DFT results

Compound; Space group; Functional; Elastic stiffness constant C44 [GPa]; Poisson's ratio (Voigt–Reuss–Hill average); Polycrystalline P-wave velocity [km s⁻¹]; Transverse sound velocity vt of the polycrystalline aggregate [km s⁻¹]; θD from elastic constants [K]
AgAl3As2Te2; P-4m2; PET-OMAD-S (machine-learned potential); 26.43; 0.323; 4.308; 2.205; 247.4